Computed values

Q: What does HSE06 give for trigonal TiSiC2 (P3m1, no. 156)?
A: The computed energy band gap is 1.63 eV.

Q: What does GFN1-xTB (tight binding) give for W4Se7S (Cm) (-2% biaxial strain in the (001) plane)?
A: The computed energy band gap is 1.15 eV.

Q: What does HSE06@PBE give for Cs5AgSe3 (P-62m)?
A: The computed energy band gap is 1.72 eV.

Experimentally, Si0.5Ge0.5 (alloy, amorphous) has an optical gap of 1.43 eV (film, hydrogenated a-Si,Ge:H, about 50 at.% Ge, magnetron sputtered, Tauc plot).
Task: estimate the r²SCAN result for SiGe (Pmna) (-1% biaxial strain in the (001) plane).
Answer: computed energy band gap 0.56 eV

Q: What does PBE0@PBE give for orthorhombic SnGeO4 (Pnc2, no. 30)?
A: The computed energy band gap is 3.40 eV.

Task: estimate the LDA result for monoclinic Ge4Se3Te (Pm, no. 6) (biaxially strained by -2.4% in the (001) plane) (remark: doubtful: it relaxed to a cell whose proportions differ from the given one's by over 8%).
Answer: computed energy band gap 0.00 eV

Task: estimate the HSE06 result for Pd3PtSe4S4 (P-1) (+3% biaxial strain in the (001) plane).
Answer: computed energy band gap 0.00 eV

Task: estimate the PBE result for orthorhombic Mg2Sn2STe3 (Pmmm, no. 47) (biaxially strained by +4.5% in the (001) plane).
Answer: computed energy band gap 0.00 eV